Computed values

formula	space group	case	method	result	expt.
InGaN2	Pna21	-	r2SCAN+rVV10	density 6.68 g/cm³; energy above competing phases 14 meV/atom; cohesive energy 4.24 eV/atom	-
Co-Ni-Pd compound Co3Ni2Pd	C2/m	-	DFT (r2SCAN)	density 9.68 g/cm³; cohesive energy 4.57 eV/atom; states at Fermi level 0.703 per eV per atom	-
NiCr2Si2O8	P21/c	-	r2SCAN+U	density 4.28 g/cm³; energy above competing phases 58 meV/atom	-
BaSnN2	P212121	-	r2SCAN+rVV10	density 6.49 g/cm³; energy above competing phases 44 meV/atom; cohesive energy 4.35 eV/atom	-
Ag4Ti3S8	P3m1	-	r2SCAN+rVV10	density 4.62 g/cm³; energy above competing phases 110 meV/atom; cohesive energy 4.31 eV/atom	-
silver mercury aluminum oxide AgHg2AlO4	P-421c	-	r2SCAN+rVV10	density 8.77 g/cm³; energy above competing phases 121 meV/atom; cohesive energy 3.69 eV/atom	-
AlSbSiO6	P42nm	-	DFT (r2SCAN)	density 5.40 g/cm³; energy above competing phases 65 meV/atom; cohesive energy 5.58 eV/atom	-
CsCl-type AlOs	-	-	DFT (r2SCAN)	density 13.40 g/cm³; energy above competing phases 30 meV/atom; cohesive energy 6.30 eV/atom; states at Fermi level 0.62 per eV per atom	density 13.288 g/cm³ (X-ray)
zinc chromium fluoride ZnCrF7	Imma	-	r2SCAN+rVV10	density 3.53 g/cm³; energy above competing phases 20 meV/atom; cohesive energy 3.75 eV/atom	-
HfRb2O2F2	I4/mmm	-	DFT (r2SCAN)	density 5.73 g/cm³; energy above competing phases 40 meV/atom; cohesive energy 5.42 eV/atom	-
silver indium fluoride Ag3InF6	P42/mcm	-	r2SCAN+rVV10	density 6.57 g/cm³; energy above competing phases 58 meV/atom; cohesive energy 3.55 eV/atom	-
ordered Cd0.75Zn0.25O	Pmn21	-	r2SCAN+rVV10	density 7.68 g/cm³; energy above competing phases 33 meV/atom; cohesive energy 3.50 eV/atom	-
La-Pd-Hg compound La2Pd3Hg5	Ibam	-	DFT (r2SCAN)	density 11.63 g/cm³; energy above competing phases 62 meV/atom; cohesive energy 2.77 eV/atom; states at Fermi level 0.44 per eV per atom	-
TcMo3Sc17O35F	P1	-	DFT (r2SCAN)	density 4.44 g/cm³; energy above competing phases 39 meV/atom; cohesive energy 6.75 eV/atom	-
Rb3VO4	P213	-	DFT (r2SCAN)	density 3.86 g/cm³; energy above competing phases 15 meV/atom; cohesive energy 4.62 eV/atom	-
LaSiO3	P21/c	-	DFT (r2SCAN)	density 4.74 g/cm³; energy above competing phases 43 meV/atom; cohesive energy 6.74 eV/atom	-
cubic Laves phase YCo2	Fd-3m	no spin	DFT (r2SCAN)	density 7.84 g/cm³; cohesive energy 4.44 eV/atom; states at Fermi level 0.962 per eV per atom	-
KCs2B6O10Br	Cm	-	DFT (r2SCAN)	density 3.58 g/cm³; energy above competing phases 26 meV/atom; cohesive energy 5.97 eV/atom	-
zirconium nitride Zr11N12	R-3m	-	DFT (r2SCAN)	density 6.93 g/cm³; cohesive energy 7.08 eV/atom; states at Fermi level 0.099 per eV per atom	-
tungsten oxide WO2	Pbcn	-	DFT (r2SCAN)	density 10.97 g/cm³; cohesive energy 6.60 eV/atom; states at Fermi level 0.168 per eV per atom	WO2 (monoclinic, P21/c): density 10.8 g/cm³ (298 K), cohesive energy 6.6854 eV per atom (0 K)
Ir-Pt compound Ir2Pt	P-3m1	-	DFT (r2SCAN)	density 22.03 g/cm³; energy above competing phases 20 meV/atom; cohesive energy 6.62 eV/atom; states at Fermi level 1.13 per eV per atom	-
titanium vanadium platinum silicide Ti3VPt4Si4	P-43m	-	DFT (r2SCAN)	density 9.01 g/cm³; energy above competing phases 64 meV/atom; cohesive energy 5.94 eV/atom; states at Fermi level 0.10 per eV per atom	-
TaOBr3	P42/mnm	-	r2SCAN+rVV10	density 5.63 g/cm³; energy above competing phases -8 meV/atom; cohesive energy 4.78 eV/atom	-
barium zinc oxide BaZnO2	P3121	-	r2SCAN+U	density 5.80 g/cm³; energy above competing phases -11 meV/atom	-